First-principles data

Calculations on the surface reaction SiH2(ads) → SiH(ads) + H(ads) on Co/Si-terminated CoSi(100) with 12.8 Si adatoms per nm² (cell cross-section 1.17 nm^2) with optB88-vdW//rev-vdW-DF2 (remark: not checked against measurements; the surface itself rearranges; the layer rearranges into a higher form than its reference, and a lower one may exist) yield a ΔE_rxn (species adsorbed separately) of 0.38 eV.
Calculations on the reaction W(N(CH3)2)* + H* → W* + HN(CH3)2* on Si-terminated tetragonal WSi2(112) with r²SCAN+rVV10//rev-vdW-DF2 (remark: this method puts whole depositions too far uphill) yield a ΔE_rxn (species adsorbed separately) of 1.16 eV.
With HSE06-D3(BJ)//r²SCAN+rVV10, we obtain for the reaction O-Hf(NEtMe)3* + AcOH → O-Hf(NEtMe)2(OAc)* + HNEtMe (co-reactant's ligand exchange; following O-H* + Hf(NEtMe)4 → O-Hf(NEtMe)3* + HNEtMe; the grafted Hf is bonded to one O and one OH of the surface) on hydroxylated α-cristobalite SiO2(101) with 4.9 single silanols per nm² (periodic surface cell, 1.63 nm²) (remark: not checked against measurements; other bonds change too) an E_rxn (separated products vs. separated reactants) of -1.81 eV and an energy change from separated reactants to products still adsorbed on the surface of -1.59 eV.
With r²SCAN+rVV10//rev-vdW-DF2, we obtain for the dissociation of adsorbed CH2 into adsorbed CH and H on Mo(321) (remark: not checked against measurements) a ΔE_rxn (species adsorbed separately) of -0.70 eV.
Calculations on the reaction Ru(PhEt)* → Ru* + PhEt* on Ru(10-15) (PhEt: ethylbenzene) with rev-vdW-DF2 (remark: this method puts whole depositions too far uphill) yield a ΔE_rxn (species adsorbed separately) of 0.24 eV.
Calculations on the reaction Si3H8(g) + H* → SiH3* + Si2H6(g) (exchange with a surface group; the molecule's Si atom gives one of its own H atoms to the leaving group, and takes the surface's) at a surface Si atom on H-covered Si(001)-2×1, with one P atom just under the site (periodic surface cell, 2.36 nm²) with rev-vdW-DF2//r²SCAN+rVV10 (remark: not checked against measurements; other bonds change too) yield an E_rxn (separated products vs. separated reactants) of -0.24 eV, an energy change from separated reactants to products still adsorbed on the surface of -0.56 eV and a ΔE_des of the gaseous product of 0.32 eV.
Calculations on the reaction GeH2* → Ge* + H2(g) (elimination from an adsorbed fragment; the group's H leaves with one of its own H atoms) bridging the two atoms of one dimer (Ge and Ge) on otherwise H-covered Si(001)-2×1, with its top layer of Ge (2.36 nm² cell) with HSE06-D3(BJ)//r²SCAN+rVV10 (remark: not checked against measurements) yield a reaction energy ΔE_r to the isolated products of 0.75 eV.
With RPBE//rev-vdW-DF2, we obtain for the reaction CH* → C* + H* on Al/Rh-terminated RhAl(110) (remark: not checked against measurements) a ΔE_rxn (species adsorbed separately) of 0.75 eV.
Calculations on the surface reaction NH2* + O* ⟶ NH* + OH* on the Ir(211) slab with rev-vdW-DF2 (remark: not checked against measurements) yield a ΔE_rxn (species adsorbed separately) of 0.40 eV.
Calculations on NbH* + * → Nb* + H* on Si-terminated NbSi2(10-12), with * a surface site with rev-vdW-DF2 (remark: this method puts whole depositions too far uphill; the surface itself rearranges) yield a ΔE_rxn (species adsorbed separately) of -0.08 eV.
Calculations on the dissociation of SiH2N(C(CH3)(NCH3))(CH3)* into SiHN(C(CH3)(NCH3))(CH3)* and H* on Cu(111) with r²SCAN+rVV10//rev-vdW-DF2 (remark: not checked against measurements) yield a ΔE_rxn (species adsorbed separately) of 0.14 eV.
With optB88-vdW//rev-vdW-DF2, we obtain for the dissociation of adsorbed CH3NHCCH2 into adsorbed CH2CNHCH2 and H on Ni(111) (remark: not checked against measurements) a ΔE_rxn (species adsorbed separately) of 0.11 eV.
Calculations on cyclo[CH(SiCl3)CHCHCHCH]* ⟶ (Cp)* + SiCl3* on NiSi2(111) with Si termination with optB88-vdW//rev-vdW-DF2 (remark: not checked against measurements) yield a ΔE_rxn (species adsorbed separately) of -0.13 eV.
Calculations on the reaction [C2H3O2]* + Mo(cht)(CO)3 → [C2H3O2]Mo(cht)(CO)2* + CO (Mo(cht)(CO)3 = tricarbonyl(cycloheptatriene)molybdenum) at a full inhibitor layer of acetic acid (bound by AcOH → C2H3O2* + ½ H2; 5.6 per nm²), less one molecule per cell, on bare TiN(100) (1.78 nm² cell) with rev-vdW-DF2//r²SCAN+rVV10 (remark: not checked against measurements) yield an energy change of reaction from isolated reactants to adsorbed products of 1.34 eV and a reaction energy including product desorption, relative to the separated reactants of 1.42 eV.
Calculations on the reaction CH3C(O)CHC(CH2)O* → CH3CCHC(CH2)O* + O* on Sc/Si-terminated ScSi(010) (axes c < a < b) with rev-vdW-DF2 (remark: not checked against measurements; the program warned about an electronic state) yield a ΔE_rxn (species adsorbed separately) of 0.06 eV.
With optB88-vdW//rev-vdW-DF2, we obtain for the reaction ScCp2Cl* → ScCp2* + Cl* on Al/Sc-terminated Al3Sc(111) (remark: this method puts whole depositions too far uphill) a ΔE_rxn (species adsorbed separately) of 0.11 eV.
With RPBE//rev-vdW-DF2, we obtain for the reaction Al(CH3CH(CH2)CH3)2Cl* → Al(CH3CH(CH2)CH3)2* + Cl* on Al-terminated Al3Ta(110) (remark: this method puts whole depositions too far uphill; a pose with a barely broken bond is lower) a ΔE_rxn (species adsorbed separately) of 0.28 eV.
Calculations on the reaction Ru(EtCp)(dmpd) → Ru(dmpd)* + EtCp* (Ru(EtCp)(dmpd) = (2,4-dimethylpentadienyl)(ethylcyclopentadienyl)ruthenium) on bare W(110) slab (simulation cell cross-section 1.13 nm²) with RPBE//r²SCAN+rVV10 (remark: not checked against measurements) yield a reaction energy to the adsorbed products relative to the separated reactants (annealed surface) of -1.31 eV.
Calculations on SiClI(ads) → SiI(ads) + Cl(ads) on Si-terminated tetragonal MoSi2(112) with RPBE//rev-vdW-DF2 (remark: not checked against measurements; the surface itself rearranges) yield a ΔE_rxn (species adsorbed separately) of -0.45 eV.
With optB88-vdW//rev-vdW-DF2, we obtain for the reaction Mo(CH3NCH2)* → Mo* + CH3NCH2* on Mo/N-terminated β-Mo2N(001) (remark: this method puts whole depositions too far uphill) a ΔE_rxn (species adsorbed separately) of -0.02 eV.
With r²SCAN+rVV10, we obtain for the etch step (*N)2SiF2 + HF(g) + MeOH(g) → (*N)SiF3 + *NH + CH3OH(g) (HF breaking the Si-N back bond, with MeOH as the proton's relay; once the site has reacted with 1 HF; the site also has a dative bond to *NH2) on β-Si3N4(0001) with 6.0 NH2 and 6.0 NH per nm² (1.50 nm² cell) (remark: not checked against measurements) an energy of reaction for infinitely separated reactants and products of -0.72 eV and a relative energy of the adsorbed product state (separated reactants = 0) of -1.27 eV.
With HSE06-D3(BJ)//r²SCAN+rVV10, we obtain for the reaction O-[C4H12NSi]* + Hf(NMe2)4 → O-Hf(NMe2)3* + [C4H12NSi]NMe2 (Hf(NMe2)4 = tetrakis(dimethylamido)hafnium) at a full inhibitor layer of bis(dimethylamino)dimethylsilane (bound by SiMe2(NMe2)2 + H* → SiC4H12N* + C2H7N; 3.1 per nm²), less one molecule per cell, on OH-terminated amorphous Ta2O5 (4.7 OH nm⁻²) (simulation cell cross-section 1.27 nm²) (remark: not checked against measurements; one patch of a glass that a learned potential made; other bonds change too; the slab has a lower form) an energy change of reaction from isolated reactants to adsorbed products of 0.32 eV and a reaction energy including product desorption, relative to the separated reactants of -0.49 eV.
Calculations on the reaction MoCl5 → MoCl4* + Cl* at a full inhibitor layer of ethanol (bound by EtOH + OH* → C2H5O* + H2O; 5.4 per nm²), less one molecule per cell, on OH-terminated amorphous Al2O3 (7.2 OH nm⁻²) (simulation cell cross-section 1.11 nm²) with HSE06-D3(BJ)//r²SCAN+rVV10 (remark: not checked against measurements; a surface atom is drawn up, over an unknown barrier; one patch of a glass that a learned potential made; the slab has a lower form) yield an energy change of reaction from isolated reactants to adsorbed products of -0.14 eV.
With rev-vdW-DF2//r²SCAN+rVV10, we obtain for the reaction SiMe2(nBu)(NMe2) → SiMe2(nBu)* + NMe2* (SiMe2(nBu)(NMe2) = butyl(dimethylamino)dimethylsilane) on OH-terminated amorphous HfO2 (6.7 OH nm⁻²) (simulation cell cross-section 1.19 nm²) (remark: not checked against measurements; one patch of a glass that a learned potential made) an energy change of reaction from isolated reactants to adsorbed products of 0.48 eV.